Computed values

nitrogen substituted for oxygen near the interface of amorphous Al2O3 with the (001) face of bixbyite In2O3, depth into In2O3 (bixbyite) from interface 1: 0.1 Å by TASK (remark: one site in one model; includes a wider rearrangement of the stack; the same calculation in HSE06 missed its lab check) → E(+3/+2) − EV in bixbyite In2O3 0.93 eV, E(+3/0) − EV in bixbyite In2O3 0.73 eV, E(+2/0) − EV in bixbyite In2O3 0.64 eV